Computed values

orthorhombic CdP2 (cadmium diphosphide) (Pna21, #33) | DFT (r2SCAN) | theoretical density: 4.13 g/cm³ | energy relative to competing phases: -45 meV atom⁻¹ | cohesive energy per atom: 2.82 eV per atom [measured: density = 4.19 g/cm³ (α, single crystal, directly measured density)]